DFT results

* h-boron nitride, complex of a H interstitial defect and a B-on-N antisite defect (H_i–B_N), at the measured lattice, charge +1, Cs symmetry, atom: the defect's H, with 2 B as neighbours: DFT (r2SCAN) on-site force constant along the stiffest axis (all other atoms fixed) 15.5 eV/Å², second-largest eigenvalue of the single-atom Hessian (all other atoms frozen) 12.8 eV/Å², lowest eigenvalue of the single-atom Hessian (all other atoms frozen) 1.86 eV/Å², harmonic ZPE(H) − ZPE(D) 81 meV
* dipolar dissociation (DD) channel e⁻ + HCOOH → [OH]⁻ + [HCO]⁺ + e⁻ (gas phase), parent molecule: formic acid: ωB97M-V//ωB97X-D3(BJ) (remark: not checked against measurements) 0 K thermochemical threshold energy 11.13 eV
* hydrogenated amorphous silicon carbide (a-SiC:H, 42 at.% H, Si40C44H60 cell), one NH3 molecule, at one cell's lowest site, centred 2.42 Å from the nearest atom of the undisturbed glass, closest contact H to H 1.77 Å: r2SCAN on r2SCAN+rVV10 geometries (remark: not checked against measurements; the glass is a bond-switching model) solution energy (relative to the free gas, negative if bound) -0.13 eV
* Mo(110) with one Mo atom 4.4 Å below the surface replaced by Ni: RPBE on rescaled rev-vdW-DF2 geometries (remark: the same calculation in rev-vdW-DF2 missed its lab check on pure metals) substitutional formation energy referenced to ferromagnetic solid Ni and to solid Mo 0.81 eV
* amorphous phase of Nb2O5, reaction Nb-O + H2O → Nb-OH + H-O of one molecule with one Nb-O bond, at one 1.86 Å bond picked for a low transition state and for a low product, with the attacked Nb bonded to 5 O, and the leaving O to 2 Nb at an angle of 110° to the bond: rev-vdW-DF2 on r2SCAN+rVV10 geometries (remark: the same calculation in r2SCAN+rVV10 missed its lab check on reaction energies; a learned potential made the glass; other bonds change too; the search is unsure in glasses with a metal; the attacked bond doesn't fully break; counted from a lower form of the glass) ΔEr with respect to the isolated gas molecule and the empty glass host (exothermic if < 0) -1.13 eV
* a-In–Ga–Zn–O with cation ratio In:Ga:Zn = 5:1:3, hydroxyl's O at interstitial H (charge -1; with two electrons trapped on metals): DFT (r2SCAN) (remark: such values missed their lab check; a learned potential made the glass; most sites may ionize in a larger cell; some sites aren't minima in HSE06; most sites include a lasting rearrangement of the glass; most sites are probably less stable than at charge +1) 16-site mean of the magnitude of C_Q = eQV_zz/h for O-17 4.58 MHz, 16-site minimum of the magnitude of C_Q = eQV_zz/h for O-17 1.80 MHz, ¹⁷O C_Q magnitude (max of 16 sites) 6.47 MHz, 1σ scatter of absolute ¹⁷O C_Q values over 16 sites 1.10 MHz, absolute value of C_Q(¹⁷O), averaged over the 6 sites with 2 In + 1 Zn coordination 4.42 MHz, size of the quadrupole coupling C_Q of ¹⁷O (mean over the 3 sites where it's bonded to 3 In) 4.74 MHz
* gas-phase reaction P(NEt2)3 + NH3 → P(NH2)(NEt2)2 + HNEt2: transition-state theory on r2SCAN-D4//PBE0-D3(BJ) (remark: not checked against measurements; the barrier from the reactants' complex may be much higher) log10 of the reaction frequency per molecule (s⁻¹) in 100 Pa of co-reactant at 200 °C -20.1, log10 of the reaction frequency per molecule (s⁻¹) in 100 Pa of co-reactant at 300 °C -16.2, log10 of the reaction frequency per molecule (s⁻¹) in 100 Pa of co-reactant at 400 °C -13.5
* cubic zinc sulfide (ZnS) [F-43m, cubic], perfect 0° (screw) dislocation, Burgers vector 1/2⟨110⟩, line along ⟨110⟩, core structure: shuffle set, in the middle of a six-membered ring, dipole array with cores 19 Å apart: DFT (r2SCAN) (remark: not checked against measurements) smallest Zn-S bond distance in the core region 2.28 angstrom, max. Zn-S bond length (dislocation core) 2.53 angstrom
* cubic Ti2ZrH4 [Fd-3m, cubic], r2SCAN structure: DFT (r2SCAN) (remark: its Fermi surface is small, so slight doping could change this greatly) ρ₀λ figure of merit in the constant-mean-free-path approximation 249 ×10⁻¹⁶ Ω m²
* methylated amorphous SiO2 (a model of SiOCH), with 2.8 Si-CH3 and 1.4 OH per nm², reaction [C4H12NSi]* + Ru(C6H6)(chd) → [C4H12NSi]Ru(C6H6)* + chd (Ru(C6H6)(chd) = (benzene)(1,3-cyclohexadiene)ruthenium) at a full inhibitor layer of bis(dimethylamino)dimethylsilane (bound by SiMe2(NMe2)2 + H* → SiC4H12N* + C2H7N; 0.7 per nm²), 1.45 nm² cell, gas at 10 Pa: transition-state theory on optB88-vdW//r2SCAN+rVV10 (remark: not checked against measurements; from a constrained structure, not a true saddle; one patch of a glass that a learned potential made; the products lie above the transition state; the slab may have a lower form; with estimated vibrations) log k (base 10, k in s⁻¹) for the surface reaction from the adsorbed state at 250 °C -10.9
* amorphous ternary oxide containing indium and gallium in a mole ratio of 1 to 2, O atom (bonded to 1 In and 2 Ga; 3.44 Å from the defect) (the lower in coupling of 2 such) at an O vacancy (charge +2; the missing O was bonded to 1 In and 2 Ga; nearest metals Ga at 1.7 Å, Ga at 1.9 Å, In at 2.2 Å, In at 3.2 Å and Ga at 3.5 Å): DFT (r2SCAN) (remark: such values missed their lab check; a learned potential made the glass) electric quadrupole coupling constant C_Q of the O-17 nucleus 4.94 MHz, ηQ 0.73
* C2H4 adsorbed on Ir(111): detailed balance with unit sticking on optB88-vdW//rev-vdW-DF2 (remark: the same calculation in rev-vdW-DF2 missed its lab check on binding energies) desorption rate constant at 200 °C, log10(k/s⁻¹) 3.1, desorption rate constant at 300 °C, log10(k/s⁻¹) 5.5, desorption rate constant at 400 °C, log10(k/s⁻¹) 7.1
* β-silicon nitride, complex of a Si-on-N antisite defect and substitutional B on the Si site (Si_N–B_Si), charge +1, C1 symmetry, atom: the defect's B, with 3 N and 1 Si as neighbours: DFT (r2SCAN) Einstein frequency along the stiffest axis (all other atoms fixed) 868 cm-1, Einstein-oscillator wavenumber ν̃_E for one atom vibrating along its second-stiffest axis in an otherwise rigid lattice 819 cm-1, lowest principal Einstein frequency of the atom with the rest of the lattice held fixed 555 cm-1
* step in which adsorbed WCl6 and adsorbed SiI3 react to give adsorbed WCl5 and adsorbed SiClI3 on Si-terminated tetragonal WSi2(112): harmonic transition-state theory on optB88-vdW//rev-vdW-DF2 (remark: the same calculation in rev-vdW-DF2 missed its lab check on barriers; an adsorbate has partly split; only an estimate, as no saddle converged; further bonds break past the saddle) log10 of the reverse reaction rate per site in s⁻¹ at unit coverages and 300 °C 0.1
* Si-site C at the coincidence heterointerface of CoSi2(111) and cubic (3C) SiC(111) with both surfaces terminated by Si, one solute atom per 1.10 nm², matched at 9:13 surface cells, rotated by 13.9°, SiC strained by 1.5% and 1.5%: DFT (r2SCAN) (remark: this method missed its lab check; an idealized interface, with no sites tried inside the SiC; includes a transfer of charge that parted faces wouldn't have) Rice-Wang embrittlement energy per solute atom, signed negative for embrittlers and positive for cohesion enhancers, solute ending up on the SiC fracture surface 0.72 eV, shift in the work of separation per unit interface area due to segregation, for cleavage leaving the solute on SiC 0.10 J/m²
* Si(001)-(2×1)-H surface with the in-plane lattice strained +3.0% from its unstrained value, reaction C (second layer) + Si (top layer) → C (top layer) + Si (second layer) (direct exchange between the top two layers; the two bonded atoms swap places directly, with no adatom or vacancy to help), 2.51 nm² cell: rev-vdW-DF2//r2SCAN+rVV10 (remark: not checked against measurements; a spin crossing wasn't calculated; a structure isn't fully relaxed; its electronic state is in doubt) reaction barrier 2.61 eV, activation energy for the back reaction 3.20 eV